[PBEsol ΔSCF on r2SCAN+rVV10 geometries] clean α-Al₂O₃(0001), surface O atom (bonded to 5 Al; 2.2 Å below the adsorbate-free surface's top heavy atom; one of 2 alike) beside intact adsorbed MgCp2, adsorbate coverage of 0.73 per nm² (remark: its lab check passed, but had no case like this; partly dissociated, with a bond stretched by over 18%): O 1s binding energy (referenced to the vacuum level of the adsorbate-free surface, calibrated to one measured line) = 535.79 eV, O 1s core-level shift with respect to the substrate line = 0.33 eV
[optB88-vdW//r2SCAN+rVV10] bare W(110) surface, reaction [C2H5O]* + Ru(EtCp)2 → EtCp* + [C2H5O]Ru(EtCp) (Ru(EtCp)2 = bis(ethylcyclopentadienyl)ruthenium) at a full inhibitor layer of ethanol (bound by EtOH → C2H5O* + ½ H2; 6.7 per nm²), 1.48 nm² supercell (remark: not checked against measurements; an inhibitor lifts off the surface, over an unknown barrier; from a constrained structure, not a true saddle): energy of the transition state with respect to the separated reactants = 4.55 eV, activation barrier relative to the adsorbed state = 5.38 eV
[r2SCAN+rVV10] wurtzite GaN co-doped with Zn (8.33% of cation sites) and Ti (8.33% of cation sites), (0001) growth plane, +2% biaxial strain, one quasi-random Ga₄₀Zn₄Ti₄N₄₈ simulation cell, free of domain walls (remark: this method missed its lab check): effective d33 of a film clamped by its substrate, along the film normal = 3.95 pm/V
[r2SCAN + T-matrix and Boltzmann transport] wurtzite GaN in P6₃mc, No. 186, H in an interstitial position, BTE-RTA, T = 300 K, q = +1, n_def = 1e20 cm⁻³, carrier-phonon scattering not included (remark: this method missed its lab check on dopants that give free carriers; the defect's scattering is probably a little low; rough, as an atom is too loosely held to be harmonic): frequency at which the cumulative κL reaches 50% of its total = 2.7 THz, phonon mean free path Λ corresponding to a normalized cumulative thermal conductivity of 50% = 250 nm
[RPBE//rev-vdW-DF2] the reaction CH3* + O* → CH2* + OH* on Ni(111) (remark: not checked against measurements): energy change of the surface reaction, each species adsorbed on its own = 0.30 eV
[r²SCAN] single H atom inserted into amorphous TiN, mean over cells, at the highest saddle of the easiest endless path (remark: a learned potential made the glass): distance from H to the nearest host atom = 1.35 Å, coordination number of H = 5
[B2GP-PLYP-D3(BJ)//ωB97X-D3(BJ)] gaseous HfHCl, name: chlorohydridohafnium (remark: not checked against measurements; spin-contaminated): EA_v = 0.75 eV
[LAK on r2SCAN geometries] amorphous 1:4:1 indium-gallium-zinc oxide, In atom (neighbours O at 2.11, 2.12 and 2.16 Å; nearest metal Ga at 3.35 Å; 1.6 Å from the defect) with the most spin in its sphere at an O vacancy (charge +1; the missing O was bonded to 1 In and 2 Ga; nearest metals In at 1.6 Å, Ga at 2.6 Å, Ga at 3.1 Å, Zn at 3.3 Å and Ga at 3.4 Å) (remark: not checked against measurements; a learned potential made the glass; the isotropic part lacks core polarization; this form is never the stable one in HSE06): isotropic hyperfine interaction with the indium-115 nucleus = 6956 MHz, ¹¹⁵In HFCC (smallest-magnitude principal component) = 6858 MHz, principal value of A(¹¹⁵In) with the second-largest magnitude = 6860 MHz, largest-magnitude principal value of the ¹¹⁵In hyperfine tensor = 7148 MHz
[r²SCAN] low quartz (O₂Si), F in an interstitial position, charge +1, atom: Si with 4 O at 1.58 to 1.79 Å, 2.6 Å from the defect (remark: metastable, as the same atoms form a lower defect; a lower, rearranged state exists): QTAIM atomic charge of Si in the ground state = 3.22 e, change in Si Bader charge relative to the perfect crystal = -0.01 e
[PBEsol ΔSCF on r2SCAN+rVV10 geometries] uncovered (111) face of CoSi₂ with a terminal silicon–cobalt–silicon trilayer, C atom (in CHO; bonded to H and O, and to Co of the surface) of reacted HCOOH (split into OH (on Si) and CHO (on Co and Si)), adsorbate coverage of 0.91 per nm² (remark: not checked against measurements; other products may be lower): C 1s binding energy plus the adsorbate-free surface's work function, minus the 1s binding energy of C bonded to H and 2 O in gas-phase HCOOH = -5.42 eV
[r²SCAN] NTi in Fm-3m, No. 225, isolated [110] nanowire with a diameter of 0.57 nm, made, wire stoichiometry Ti₄N₄, 8 atoms in the 1D unit cell (remark: not checked against measurements; magnetic here, unlike the bulk, perhaps spuriously): E − E_bulk per atom at 0 K = 1.143 eV/atom, excess energy normalized by the nominal surface area at 0 K = 2.74 J/m²
[r2SCAN+rVV10] Ge(111), with one F on each top Ge atom, etch step (*Ge)3GeF + HF(g) → (*Ge)2GeF2 + *GeH (HF breaking the Ge-Ge back bond), 1.25 nm² cell: interatomic distance between the newly bonded Ge and F atoms in the product = 1.74 Å, interatomic distance between the newly bonded Ge and H atoms in the product = 1.54 Å
[a collision-limit estimate on ωB97M-V//PBE0-D3(BJ)] gas-phase reaction ScHCl2 → ScCl2 + H (remark: not checked against measurements): upper-bound log10 k(p→∞) at 200 °C, with k in s⁻¹ = -15.6, upper-bound log10 k(p→∞) at 300 °C, with k in s⁻¹ = -10.1, upper-bound log10 k(p→∞) at 400 °C, with k in s⁻¹ = -6.2
[harmonic transition-state theory on rev-vdW-DF2] ligand-dissociation step Ru(cyclo[C(CH₂CH₃)CCHCHCH])* ⟶ Ru* + cyclo[C(CH₂CH₃)CCHCHCH]* at the Ru(10-15) surface (remark: this method missed its lab check on barriers; no saddle, and the path may rise further): decadic logarithm of the forward rate coefficient in s⁻¹ at 200 °C = 5.2, decadic logarithm of the forward rate coefficient in s⁻¹ at 300 °C = 6.6, decadic logarithm of the forward rate coefficient in s⁻¹ at 400 °C = 7.6, log10 of the site-normalized backward rate constant in s⁻¹ at unit coverages, 300 °C = 6.4
[LAK on r2SCAN geometries] amorphous 5:1:6 indium-gallium-zinc oxide, O atom (bonded to 2 In and 2 Zn; 3.21 Å from the defect) at interstitial H (charge +1; as a hydroxyl; nearest metals Zn at 2.6 Å, Ga at 2.7 Å, Zn at 2.8 Å, Zn at 2.8 Å and In at 2.9 Å) (remark: such values missed their lab check; a learned potential made the glass): electric quadrupole coupling constant C_Q of the O-17 nucleus = 2.94 MHz
[r2SCAN+rVV10] clean Si(100)-p(2×2) surface with asymmetric dimers, surface Si atom (bonded to 3 Si, and to N of the adsorbate; 0.2 Å below the adsorbate-free surface's top heavy atom) beside intact adsorbed Sn(NMe2)4, adsorbate coverage of 0.85 per nm² (remark: at best metastable, as a reacted form is lower): smallest bond length d(Si–Si) = 2.39 Å, maximum Si–Si bond length = 2.48 Å, d(Si–N_ads) = 1.93 Å
[LAK + Boltzmann transport with a constant mean free path] Ir2ZnB2 in I4/mmm, r2SCAN structure (remark: the same calculation in r2SCAN missed its lab check; so anisotropic that a polycrystal's value can lie far from the mean): ordinary RH at 295 K (H ∥ a, low-field limit, negative if electron-like) = 22.3 ×10⁻¹⁰ m³/C, ordinary Hall coefficient R0 in the low-field limit (T = 295 K, H ∥ c, negative for electrons) = -6.37 ×10⁻¹⁰ m³/C, low-field ordinary Hall constant at 295 K, averaged over field directions (positive if hole-like) = 12.8 ×10⁻¹⁰ m³/C
[r2SCAN+rVV10] α-AlF3(01-12) at its sixfold site, ligand transfer F* + SiCl4 → Cl* + SiFCl3, which hands Cl to a top Al atom (originally bonded to 6 F), 1.92 nm² cell (remark: not checked against measurements): reactant adsorption energy before reaction (negative means binding) = -0.69 eV, energy change of reaction, separated reactants to products after desorption = -0.19 eV, reaction energy from the separated reactants to the adsorbed products, before desorption = -1.28 eV, desorption energy of the gaseous reaction product = 1.09 eV
[HSE06 on r2SCAN geometries] amorphous 1:2:1 indium-gallium-zinc oxide, Ga atom (neighbours O at 1.80, 1.83, 1.87 and 1.96 Å; nearest metal Ga at 2.96 Å; 2.59 Å from the defect) at interstitial H (charge 0; as H on metal; nearest metals Zn at 1.6 Å, Ga at 2.6 Å, Zn at 3.2 Å, Ga at 3.4 Å and In at 3.4 Å) (remark: a learned potential made the glass; the structure isn't a minimum in HSE06; this form is never the stable one in HSE06): Ns↑ − Ns↓ in the atom's PAW sphere = -0.001 electrons, p-orbital spin population in the atom's PAW sphere = -0.002 electrons, d spin density integrated over the atom's PAW sphere = 0.000 electrons
[transition-state theory on r2SCAN+rVV10] amorphous Ta₂O₅ surface bearing 4.7 OH groups per nm², Mo(CO)6 adsorbed, 1.27 nm² supercell, gas pressure 10 Pa (remark: not checked against measurements; one patch of a glass that a learned potential made; the slab has a lower form): log10 of the equilibrium fractional coverage by the intact molecule at 250 °C, ignoring reactions = -6.3
[HSE06 ΔSCF on r2SCAN+rVV10 geometries] hydroxylated monoclinic ZrO₂(-111) surface (4.5 bridging OH/nm²), surface Zr atom (bonded to 6 O, and to S of the adsorbate; 1.8 Å below the adsorbate-free surface's top heavy atom; one of 2 alike) beside reacted H2S (split into SH (on Zr) and H (on O)), adsorbate coverage of 0.75 per nm² (remark: its lab check passed, but had no case like this; its calibration, in a metal, may not carry over; other products may be lower; less sure for a transition metal in a compound): Zr 3d5/2 binding energy (referenced to the vacuum level of the adsorbate-free surface, calibrated to one measured line) = 186.10 eV
[a collision-limit estimate on CCSD(T)//PBE0-D3(BJ)] gas-phase reaction CHF3 → CHF2 + F (remark: not checked against measurements): upper-bound log10 k(p→∞) at 200 °C, with k in s⁻¹ = -40.1, upper-bound log10 k(p→∞) at 300 °C, with k in s⁻¹ = -29.9, upper-bound log10 k(p→∞) at 400 °C, with k in s⁻¹ = -22.8
[r2SCAN on r2SCAN+rVV10 geometries] (OH + H)/Si₀.₅Ge₀.₅(100) (Si–OH and Ge–H on each dimer, alternate sides of the row), O atom (in ClMoO2; bonded to Mo; accepting an H bond from O; one of 2 alike) of the adsorbed product of the step O-H* + MoO2Cl2 → O-MoO2Cl* + HCl, adsorbate coverage of 0.82 per nm² (remark: one random arrangement of the alloy; the product may have lower forms): Q_Bader of O (ground state) = -0.85 e
[B2GP-PLYP-D3(BJ)//ωB97X-D3(BJ)] gas-phase dissociative ionization e⁻ + HfCl3(NEtMe) → HfCl2(NEtMe) + Cl⁺ + 2 e⁻ (remark: not checked against measurements): 0 K thermochemical threshold energy = 18.26 eV